Computed values

| compound | space group | functional | largest atomic moment [μB] | magnetisation [T] |
|---|---|---|---|---|
| NbWCl6 (niobium tungsten chloride) | C2 | r²SCAN+U+rVV10 | 1.55 | 0.00 |